We ran DFT-PBE on NbSb2 (C2/m) (-1.2% equibiaxial strain in (010)) and found that its energy relative to the unstrained structure is 4.562 meV atom⁻¹ and its mean in-plane stress σ_∥ (positive = tensile) is -2.597 GPa.
When SnGeSi4 (Imm2) (-0.75% biaxial strain in the (001) plane) is calculated with DFT (LDA), the volume per atom is 22.0 A^3/atom.
Experimentally, SrHfO3 (cubic perovskite, Pm-3m) has a band gap of 6.1 eV. When SrHfO3 (P4/mbm) is calculated with DFT (LDA), the computed band-gap energy is 3.63 eV.
When CdZnAsI (R3m) (-3% biaxial strain in (0001), no Poisson relaxation) is calculated with PBE+D3(BJ), the computed band-gap energy is 0.00 eV.
We ran HSE06@PBE on CsRbSr2Cl6 (Amm2) (-1% biaxial strain in the (001) plane) and found that its computed band-gap energy is 6.64 eV.
When anti-K2NiF4-type Ca4As2O ([001] axis strained uniaxially by -1%) is calculated with DFT-PBEsol, the mean lateral strain ε_lat is 0.194 %.
When HfZrNbN3 (I4mm) (+1% biaxial strain in the (001) plane) is calculated with DFT-r2SCAN, the volume per atom is 11.7 A^3/atom.
We ran DFT-PBEsol on Sn6SSe3Te2 (P3m1) and found that its Hill shear modulus is 31.28 GPa, its Young's modulus (Voigt–Reuss–Hill average) is 78.48 GPa, its Poisson's ratio from the Hill-averaged bulk and shear moduli is 0.255, its longitudinal wave velocity of the polycrystalline aggregate is 3.894 km/s, its transverse elastic wave velocity in the polycrystal is 2.234 km/s and its Debye temperature from elastic wave velocities is 245.4 K.
When CoRh2NiAl4 (I4mm) is calculated with SevenNet-l3i5 (machine-learned potential), the wavenumber of the lowest-lying optical phonon at the Brillouin zone centre (negative if imaginary) is 111.7 cm-1.
We ran rev-vdW-DF2 on TiGe (R-3m) and found that its ΔE_f is 0.28 eV/atom.
We ran DFT-PBE on Ga3P2As (C222) and found that its energy difference ΔE with respect to the I-4m2 ordered configuration is -0.473 meV atom⁻¹.
In experiments on unstrained CaTiO3 (Pnma), the band gap is 3.5 eV (approximate value). When orthorhombic CaTiO3 (Pnma) (+2% biaxial strain in the (001) plane, other dimensions held) is calculated with DFT-PBEsol, the computed band-gap energy is 2.31 eV.